First-principles data

crystal  symmetry  system  theory  remark  E_form [eV]
Mg3Ir2RhSn3  P-62m  Rh_i^0, 27-atom cell, from the pure elements  r2SCAN  -  1.76
CsNa2Bi  P-3m1  neutral Bi vacancy, 32-atom cell, from the pure elements  r2SCAN  -  3.04
Nb4AlC2As  P-6m2  V_As^0, 32-atom cell, from the pure elements  r2SCAN  -  2.23
ordered In0.6Ga0.4P0.8As0.2  Cm  V_P^0 (site 2 of 4), 30-atom cell, from the pure elements  AM05  doubtful: it includes the strain energy of another functional's geometry  2.67
Y2VIr3  R-3m  Ir_V^0, 24-atom cell, from the pure elements  r2SCAN  -  0.64
Sc5CSe4  I4/m  C_i^0, 30-atom cell, from the pure elements  PET-MAD-S 1.6 (machine-learned potential)  -  -0.80
Sc5AsSe4  Immm  V_Se^0 (site 1 of 2), 30-atom cell, from the pure elements  HSE06  doubtful: it includes the strain energy of another functional's geometry  3.93
Hf2Ti3Al2C3  R3m  V_Hf^0 (6-fold site), 40-atom cell, from the pure elements  r2SCAN  -  7.61
ordered W0.25Mo0.75STe  Pmm2  V_Te^0 (next to 3 Mo), 24-atom cell, from the pure elements  r2SCAN+rVV10  -  2.80
BaSr2AlO  Pmmm  V_Sr^0, 30-atom cell, from the pure elements  r2SCAN  -  1.23
ordered Sn0.5Si2.5Ge2C  P3m1  V_C^0 (4-fold site), 36-atom cell, from the pure elements  PET-OMAD-S (machine-learned potential)  -  0.28
Rh2Sb  Pnma  Sb_Rh^0 (site 2 of 2), 24-atom cell, Rh-rich  LDA  doubtful: it includes the strain energy of another functional's geometry  3.18
Y6NiIn2  P-62m  V_Y^0 (14-fold site), 27-atom cell, from the pure elements  LDA  doubtful: it includes the strain energy of another functional's geometry  2.54
LaYPd5Ga2  P4/mmm  Pd_i^0, 36-atom cell, from the pure elements  PET-OMat-S (machine-learned potential)  -  0.54
TaNi4Cu  F-43m  V_Cu^0, 24-atom cell, from the pure elements  rev-vdW-DF2  doubtful: it includes the strain energy of another functional's geometry  1.87
Hf2NbC3  I4/mmm  V_Hf^0, 30-atom cell, from the pure elements  r2SCAN  -  7.79
Cs3SO4F  P-43m  neutral O vacancy, 36-atom cell, from the pure elements  HSE06  doubtful: it includes the strain energy of another functional's geometry  3.37
MoPt12In3  P4/mmm  V_In^0 (site 2 of 2), 32-atom cell, from the pure elements  r2SCAN+SOC  -  2.62
YScCu  P4/nmm  neutral Y-on-Sc antisite, 24-atom cell, from the pure elements  r2SCAN  -  0.37
RuRhPtAl3  Amm2  V_Al^0 (next to 6 Al, 2 Pt, 2 Rh and 4 Ru), 24-atom cell, from the pure elements  r2SCAN  -  3.20
YWN3  Cmcm  V_W^0, 30-atom cell, from the pure elements  HSE06  doubtful: it includes the strain energy of another functional's geometry  12.60
InGa5AlP7  Imm2  V_Ga^0 (site 1 of 5), 28-atom cell, from the pure elements  PBEsol  -  4.42
In5Ga3TeSe7  Pm  neutral Se-on-Ga antisite (site 3 of 3), 32-atom cell, from the pure elements  HSE06+D3(BJ)  doubtful: it includes the strain energy of another functional's geometry  2.23
Si13C  Imm2  V_Si^0 (site 4 of 7), 28-atom cell, C-rich  LDA  doubtful: it includes the strain energy of another functional's geometry  3.39